Simulation summary

- arsenic(III) selenide (No. 12), scandium at the arsenic position (Sc_As), Wyckoff letter i, multiplicity 4, first shell of 6 Se, mean neighbour distance 2.68 Å, atoms exchanged with the pure elements: rev-vdW-DF2 with HSE06 band edges (remark: not checked against measurements) defect formation energy at mid-gap -3.93 eV, ground-state defect charge for EF − EV = Eg/2 0.00 e
- hydroxylated anatase TiO2(001), with 4.7 terminal OH per nm², C atom (bonded to O and 2 C; one of 2 alike) of intact adsorbed acetylacetone (enol), coverage 0.78 per nm²: r2SCAN on r2SCAN+rVV10 geometries (remark: the real surface's full reconstruction is left out; less sure, as electrons probably drifted into a level that the hole pulls down) Bader charge on core-ionised C, counting the hole's positive charge -0.34 e, Bader electrons gained by the adsorbate upon core-hole creation (overestimates the charge transfer) 0.15
- amorphous indium gallium oxide with an atomic In:Ga ratio of 3:1, O atom (of a hydroxyl; neighbours Ga at 1.91 Å (which has 4 O), In at 2.23 Å (6 O); H at 0.995 Å; 1.0 Å from the defect) at interstitial H (charge -1; as a hydroxyl; nearest metals Ga at 2.3 Å, In at 2.7 Å, In at 2.8 Å, In at 2.9 Å and In at 3.1 Å): r2SCAN ΔSCF (remark: a learned potential made the glass; metals trap two of the electrons, and in HSE06 such forms are almost never as stable as charge +1; includes a lasting rearrangement of the glass; without the cell's charged background, about 0.2 eV higher per unit of positive charge) ΔBE(O 1s) relative to the O mean in the defect-free film 0.61 eV
- monolayer PbGeSSe in the SnS structure (Ge, Se above, Pb, S below), with no polar displacement, on the polar form's lattice: PBEsol (remark: not checked against measurements) energy relative to the polar phase 31.17 meV per 4-atom cell
- rhenium (No. 194), free-standing (10-10) nanofilm (thickness 0.72 nm), 6 atomic layers thick, outermost Re layer on each side 0.80 Å from the subsurface layer before relaxation: r2SCAN relaxed interlayer spacing d_1,2 (layers numbered from the top) 0.679 Å, relaxed interlayer spacing d_2,3 (layers numbered from the top) 1.588 Å, relaxed interlayer spacing d_3,4 (layers numbered from the top) 0.799 Å
- aluminum trifluoride, aluminum recoil atom, 176-atom α-AlF3 supercell at 0 K, 6-fold F-coordinated recoil atom, v ∥ [1 -0.14 -0.86 -0.18], 22° to the nearest bond, b = 0.5 Å for the F atom 4.1 Å ahead, one trajectory, T_recoil = 56.3 eV: r2SCAN (remark: not checked against measurements) excess energy of the relaxed damaged cell over the undamaged cell 5.52 eV
- near-interface Si vacancy at nitrided SiO2 on the polar faces of 4H-SiC, 6.4 Å into the 4H-SiC from interface 2, the C face, (000-1), of 4H-SiC against nitrided SiO2, at a site bonded to 4 C: HSE06 (remark: one site in one model; the defect moves or rebonds away from this site; this method missed its lab check) effective U for charge state +1 0.69 eV, effective U for charge state 0 0.00 eV, effective U for charge state -1 0.32 eV
- B diffusion along the Σ11 (332)[1-10] symmetric tilt grain boundary in bcc W: PBEsol (remark: the same calculation in r2SCAN missed its lab check) activation energy for diffusion along [1-10] (including any defect formation energy) 2.53 eV, activation energy for diffusion along [11-3] (including any defect formation energy) 1.05 eV, activation energy in the easiest direction minus the bulk value -0.56 eV, lowest grain-boundary diffusion activation energy relative to bulk, including the segregation energy -3.49 eV